Computed values

With PW91, we obtain for ordered Mg0.2Hg0.2Zn0.6S in R3m a hole mass (harmonic mean over directions) of 0.471 m_e, a shear modulus (Hill average) of 22.42 GPa, a Young's modulus (Hill average) of 60.04 GPa, an elastic constant C11 of 91.14 GPa and an elastic constant C12 of 49.69 GPa.
Calculations on ScGaP2O8 in P-4 (+2% biaxial strain in the (001) plane) with PBE (remark: doubtful) yield a hole mass (harmonic mean over directions) of 5.046 m_e.